r2SCAN run on NdBi2O4I [P4/mmm] finished: highest spin moment of any atom = 2.675 Bohr magnetons
LDA run on β-AgGaO2 (100) surface, 13.6 Å thin film finished: ionisation energy = 5.9 eV
HSE06 run on orthorhombic Ca2 Cs3 H8 Rb1 [Amm2, #38] finished: V/N = 23 Å3/atom
LDA run on tetragonal Ba3 O4 Pt1 [I4/mmm, #139], substitutional iron impurity at the platinum site (Fe_Pt), site fraction 1/4 (remark: doubtful: it includes the strain energy of another functional's geometry) finished: ΔE_sub = -0.3 eV
vdW-DF2 run on monoclinic Ag15 Au6 Ni2 Zn10 [C2/m, #12], intermediate pair finished: electronic DOS in a window of about ±0.4 eV centered on the Fermi energy = 0.337 states/eV per atom
DD-r²SCANH run on trigonal S4 Se6 Sn4 Zr1 [P3m1, #156], neutral sulfur vacancy (V_S) (site 3 of 4), 45-atom supercell finished: computed maximum bandgap in the neighbourhood of the Fermi energy = 1.361 eV, computed energy of the lowest unoccupied state relative to the highest occupied state = 1.361 eV
HISS run on Ni3GeSe4 [I-42m], (100) surface, 13.4 Å film finished: computed electronic band gap = 0.0 eV
r2SCAN run on trigonal Al4 Mo3 N4 Ti5 [P3m1, #156] finished: electronic DOS in a window of about ±0.4 eV centered on the Fermi energy = 0.515 states/eV per atom
DSH run on Rb2PdH6 [Fm-3m], Ba substituting for Rb, 1 in 8 (remark: doubtful: the result may have an error that comes from the set-up or the analysis) finished: computed maximum bandgap in the neighbourhood of the Fermi energy = 4.806 eV
GFN1-xTB (tight binding) run on rhombohedral C7 Ge1 Si7 Sn1 [R3m, #160], substitutional arsenic impurity at the carbon site (As_C) (site 4 of 7), As doping level: 14.3% finished: electronic DOS in a window of about ±0.4 eV centered on the Fermi energy = 0.191 states/eV per atom
r²SCAN+D4 run on rhombohedral Bi2 Se2 Te1 [R3m, #160], two-dimensional crystal, 2 layers thick finished: me* = 0.12 mₑ
PET-OMat-S (machine-learned potential) run on tetragonal Ag1 Ca3 Mg2 [P4/mmm, #123] finished: Hill-averaged shear modulus GH = 12.35 GPa, polycrystalline Young's modulus (Hill) = 32.06 GPa, stiffness matrix element C11 = 38.29 GPa, stiffness matrix element C12 = 20.39 GPa, stiffness matrix element C13 = 23.01 GPa, stiffness matrix element C33 = 29.76 GPa
SOGGA run on ZrRh2Cu [P4/mmm], neutral Zr vacancy, 32-atom cell finished: electronic DOS in a window of about ±0.4 eV centered on the Fermi energy = 0.989 states/eV per atom
r2SCAN run on hexagonal Mo1 N4 Nb3 [P-6m2, #187], neutral nitrogen vacancy (V_N) (next to 6 Nb), 32-atom cell, chemical potentials of the pure elements finished: ΔEf = 3.3 eV
HSE06 run on SrMg2InGe [I4mm], (100) surface, 4.5 Å film (remark: doubtful: it includes the strain energy of another functional's geometry) finished: γ_surf = 0.8 J m-2
PBEsol run on monoclinic Ge6 Si1 Sn3 [Cm, #8] finished: electronic DOS in a window of about ±0.4 eV centered on the Fermi energy = 0.064 states/eV per atom
r2SCAN run on monoclinic Ga2 Hf3 Si4 Ti1 [Cm, #8] finished: V/N = 16 Å3/atom
r²SCAN+rVV10 run on rhombohedral Ge1 Ni3 Pd1 Si3 [R3, #146], substitutional gold impurity at the palladium site (Au_Pd), site fraction 1/4 finished: electronic DOS in a window of about ±0.4 eV centered on the Fermi energy = 0.388 states/eV per atom
HSE06 run on NbTi2SiC4 [P3m1], (11-20) surface, 8.1 Å film finished: electronic DOS in a window of about ±0.2 eV centered on the Fermi energy = 0.200 states/eV per atom
HSE06 run on orthorhombic Al1 N8 Sc7 [Pmmm, #47], neutral scandium vacancy (V_Sc) (site 1 of 4), 32-atom supercell (remark: doubtful: the moment doesn't fit the electron count, so bands are partly filled on this k-mesh) finished: computed maximum bandgap in the neighbourhood of the Fermi energy = 0.541 eV, computed energy of the lowest unoccupied state relative to the highest occupied state = 0.000 eV, total magnetization of the cell = 1.75 Bohr magnetons, highest spin moment of any atom = 0.394 Bohr magnetons
PBEsol run on rhombohedral Cs1 F6 Re1 (11-20) surface [R-3, #148], 8.0 Å thin film finished: CBM depth below vacuum = 5.5 eV
r2SCAN run on hexagonal Co5 Ge3 Mn1 [P63/mcm, #193], substitutional nickel impurity at the cobalt site (Ni_Co) (11-fold site), site fraction 1/20 (remark: not the ground state; doubtful: the cells may differ in a second way, such as a distortion that only some of them made, so their differences needn't come from the stated change) finished: electronic DOS in a window of about ±0.4 eV centered on the Fermi energy = 0.641 states/eV per atom, spin polarization around the Fermi energy = -36.40 %, total magnetization of the cell = 34.31 Bohr magnetons
HSE06+D3(BJ) run on AlBN2 [Imm2], In substituting for B (site 3 of 3), 12.5% In finished: computed maximum bandgap in the neighbourhood of the Fermi energy = 3.556 eV, computed energy of the lowest unoccupied state relative to the highest occupied state = 3.556 eV
rVV10 run on triclinic Au1 Bi2 F12 [P-1, #2], two-dimensional crystal, 1-layer slab finished: work function = 9.5 eV